Computed values

compound & symmetry & case & theory & remark & result \\
\hline
Ga2SrO4 & I-42d, no. 122 & neutral strontium self-interstitial, vs. pure elements, 28 atoms/cell & hybrid DFT (HSE06) & doubtful: it includes the strain energy of another functional's geometry & formation energy E_f 3.0 eV \\
PtNiO3 & R-3, no. 148 & (11-20)-oriented surface, 5.1 Å thick & HISS & not the ground state & maximum atom-resolved spin moment 1.739 μ_B \\
RhZrP & Pnma, no. 62 & iron atom occupying a rhodium lattice site, 1 in every 8 substituted & MACE-MPA-0 (machine-learned potential) & - & substitution energy E_sub 0.6 eV \\
SnBa3Cl2 & - & (010)-cut slab, ~10 Å thick, indexed on the ordered crystal's axes, outermost Ba replaced by Sr & DFT-PBEsol & - & electron work function 2.7 eV \\
Zn2NiIr2FeTa2 & P-4m2, no. 115 & neutral antisite zinc on the tantalum sublattice, 32 atoms per supercell & DFT-PBEsol & - & average nearest-neighbor outward relaxation at the defect site -0.026 Å; maximum change in position of a host atom 0.062 Å \\
Ir4ZrMg3 & P4/mmm, no. 123 & neutral magnesium vacancy (site 1 of 3), 32 atoms per supercell & DFT (r2SCAN) & - & density of states within about 0.4 eV of the Fermi energy 0.454 states/eV per atom \\
HgCd2Te3 & - & (100)-cut slab, ~14 Å slab cut parallel to {11-20} of the hexagonal parent structure, with S occupying the outermost Te sites & HLE16 & - & E_vac − E_CBM 5.4 eV \\
Ni3Se4O10Cl2 & C2/m, no. 12 & - & N12 & not the ground state & maximum atom-resolved spin moment 1.506 μ_B \\
Ga2ZnCu9 & P4/mmm, no. 123 & neutral antisite zinc on the copper sublattice (site 1 of 4), 48 atoms per supercell & HSE12s & - & density of states within about 0.4 eV of the Fermi energy 0.210 states/eV per atom \\
Pt5Al & Cmmm & (010) surface, 11.7 Å film & r²SCAN+SOC & - & electron work function 5.4 eV \\
Rh8Cr & - & (100)-cut slab, t_film ≈ 8 Å, surface ∥ parent {110}_cubic, outermost Rh → Au & DFT (LDA) & - & density of states within about 0.2 eV of the Fermi energy 1.050 states/eV per atom; maximum atom-resolved spin moment 0.000 μ_B \\
Fe13Ge3 & Pm-3m, no. 221 & beryllium atom occupying an iron lattice site (site 1 of 4), 1 in every 26 substituted & DFT (r2SCAN) & - & unit cell dimension a 5.746 Å; average bond length at the dopant site (8 nearest neighbors) 2.424 Å; relative change in mean atomic volume -0.915 % \\
Al2Cu3Ni3 & P3m1, no. 156 & palladium atom occupying a nickel lattice site (next to 12 Ni), 8.33% Pd-doped & DFT-PBEsol & - & density of states within about 0.4 eV of the Fermi energy 0.800 states/eV per atom; spin polarisation near the Fermi level -29.50 %; maximum atom-resolved spin moment 0.533 μ_B \\
In2AuBa8 & C2/m, no. 12 & (001)-oriented surface, 22.7 Å thick & DFT (r2SCAN) & - & density of states within about 0.2 eV of the Fermi energy 1.005 states/eV per atom \\
Hf4TiC5 & I4/m & Ta substituting for Ti, 1 in 4 & r²SCAN+SOC & - & density of states within about 0.4 eV of the Fermi energy 0.130 states/eV per atom \\
MnK2Cl4Br2 & I4/mmm, no. 139 & - & PBEsol+U+SOC & - & total magnetic moment per atom 0.3 μ_B/atom \\
FeSi-type RuSi & P213, no. 198 & lutetium atom occupying a ruthenium lattice site, 1 in every 16 substituted & rev-vdW-DF2 & - & substitution energy E_sub 0.7 eV \\
BiLiSe & P21/m, no. 11 & - & hybrid DFT (HSE06) & - & computed energy gap 0.0 eV \\
Sn4AgAuPd2 & P-3m1, no. 164 & (10-10)-oriented surface, 10.8 Å thick & DFT (LDA) & - & electron work function 4.3 eV \\
SnGeSi5C & I-4, no. 82 & - & hybrid DFT (HSE06) & doubtful & direction-averaged hole mass mh (harmonic mean) 0.317 m_0 \\
CaAuP & P63/mmc & (11-20) surface, 8.5 Å film & mBEEF & - & E_vac − E_CBM 3.3 eV \\
Cu2PdSc4Mg & R-3m, no. 166 & (11-20)-oriented surface, 4.7 Å thick & HSE12s & - & electron work function 3.6 eV \\
Mo2Ta8NbTi & P-1, no. 2 & - & DFT-PBEsol & - & aggregate compressional wave velocity VP 4.516 km/s; aggregate shear-wave velocity VS 2.140 km/s; Debye characteristic temperature from elastic data 278.1 K \\
In5PdCa & P4/mmm, no. 123 & tin atom occupying an indium lattice site (11-fold site), 1 in every 20 substituted & DFT (r2SCAN) & - & unit cell dimension a 4.714 Å; unit-cell parameter c 7.511 Å; average bond length at the dopant site (11 nearest neighbors) 3.185 Å; relative change in mean atomic volume 0.233 % \\